Simulation summary

r²SCAN+U shifted to the HSE06 gap run on CsMn(NO2)3 (space group R3) finished: refractive index at long wavelengths = 1.72, electronic permittivity = 2.96, refractive index at 589 nm = 1.75, birefringence at long wavelengths = 0.039, birefringence at 589 nm = 0.041, Abbe number = 30
r²SCAN+U run on LiW6CCl18 (space group P1) finished: bulk over shear modulus = 1.47, longitudinal sound speed = 2.25 km/s, transverse sound speed = 1.34 km/s, mean sound speed = 1.48 km/s, Debye temperature = 152 K, minimum lattice thermal conductivity = 0.32 W/(m K)
r2SCAN run on Zr₂ZnN (space group P6₃/mmc) finished: colour CIELAB (L*) = 75, colour CIELAB (a*) = 3, colour CIELAB (b*) = -3, colour CIELAB (C*) = 4
r2SCAN run on Zr₅Mn₄Rh (space group P4/mmm) finished: log moment slope with log volume = 1.01, hydrostatic bulk modulus = 90.0 GPa
r2SCAN run on Y₃CuS₂ (space group Immm) finished: elastic constant (C44) = 30.1 GPa, elastic constant (C55) = 69.2 GPa, elastic constant (C66) = 31.9 GPa
r2SCAN run on ordered CuTe₀.₅Se₁.₅ (space group Cc) finished: formation energy = -0.08 eV/atom
r2SCAN run on Ca₃Ni₂In₃ (space group C2/m) finished: reflectance (450 nm) = 50 %, reflectance (550 nm) = 55 %, reflectance (633 nm) = 58 %, reflectance (650 nm) = 59 %
r2SCAN run on YbMnSb₂ (space group P4/nmm), 121Sb Mössbauer parameters finished: mean isomer shift against InSb = 0.15 mm/s
r2SCAN run on RbPtO2 (space group Cmcm) finished: elastic constant (C44) = 12.5 GPa, elastic constant (C55) = 5.0 GPa, elastic constant (C66) = 6.8 GPa
r²SCAN+SOC run on Li₂InGaO₄ (space group P2/m) finished: valence spin splitting = 0.00 meV, valence spin splitting coefficient α = 0.00 eV Å, conduction spin splitting = 0.00 meV, conduction spin splitting coefficient α = 0.00 eV Å
r²SCAN+U run on CsCoPuCl₆ (space group C2) finished: mean Bader basin volume (Cs) = 39.7 Å³, mean Bader basin volume (Co) = 10.8 Å³, mean Bader basin volume (Pu) = 20.7 Å³, mean Bader basin volume (Cl) = 33.3 Å³
r²SCAN+rVV10 run on BaAg₂Pa₂S₇ (space group I4/mmm) finished: formation energy = -1.50 eV/atom